crystal  space group  case  method  remark  result
GeSiO4  Pmmm  -  LAK  -  CBM effective mass 0.38 m0
InRh2Mn  Fm-3m, #225  In-site Zn, substituted fraction x = 1/8  DFT-PBEsol  not the ground state  DOS near EF (about ±0.4 eV) 0.730 states/eV per atom; electron spin polarization in an energy window around EF 63.31 %; net spin magnetisation per cell 32.75 Bohr magnetons; largest local magnetic moment (spin contribution) 3.651 Bohr magnetons
CuNi3Ti2  P-3m1, #164  -  hybrid DFT (HSE06)  -  DOS near EF (about ±0.2 eV) 0.630 states/eV per atom
AlGa2InSb4  P-4m2, #115  neutral Al antisite on the Sb site (next to 2 Ga and 2 In), supercell size: 32 atoms, reference: pure elements  hybrid DFT (HSE06)  doubtful: it includes the strain energy of another functional's geometry  E_f 2.0 eV
PdRh3Y4  P4/mmm, #123  -  hybrid DFT (HSE06)  -  DOS near EF (about ±0.4 eV) 0.440 states/eV per atom
AlIn5N3P3  P3m1, #156  -  DFT (r2SCAN)  -  DOS near EF (about ±0.4 eV) 0.055 states/eV per atom
AgNi3Ca2Sb4  P-4m2, #115  -  DFT-PBEsol  -  DOS near EF (about ±0.4 eV) 0.464 states/eV per atom
Zn4Ir2Ca  I4/mmm, #139  -  DFT (r2SCAN)  -  mean atomic volume 16 Å³/atom
FeRhCo2  I-4m2  Ni substituting for Rh, 1 in 8  PBEsol+DMFT  -  largest lasting magnetic moment of any d shell in the paramagnetic regime 2.161 Bohr magnetons; maximum equal-time d-shell moment 2.585 Bohr magnetons
Al2RhZr  P4/mmm, #123  neutral vacancy on the Al sublattice, supercell size: 32 atoms, reference: pure elements  DFT (r2SCAN)  -  E_f 3.0 eV
Heusler PbPd2Sc(110) surface  -  t_film = 7.0 Å  DFT (r2SCAN)  -  WF 4.1 eV
InAgS2  Pmn21, #31  S-site P (next to 1 Ag and 3 In), substituted fraction x = 1/16  DFT-PBEsol  -  DOS near EF (about ±0.4 eV) 0.161 states/eV per atom